Compound & Symmetry & Theory & Remark & m$_{e}$* [m_0] \\
\hline
CaF$_{8}$Mg$_{3}$ & Pm$\bar{3}$m & PBEsol & - & 0.50 \\
BeZnTe2 & Cm & r2SCAN & doubtful & 0.41 \\
sodium metathioantimonite (NaSbS$_{2}$) & C2/m & TASK & doubtful & 0.31 \\
InK$_{2}$O$_{4}$Sc & P2/m & PBEsol & - & 0.36 \\